DFT results

Formula & Space group & Theory & Remark & E_mix (ref. AlIn3N3As and GaIn3N3As, both Pm) [meV per atom] \\
\hline
In6GaAlN6As2 & Cm, #8 & HSE06 hybrid DFT & doubtful: it includes the strain energy of another functional's geometry & -0.467 \\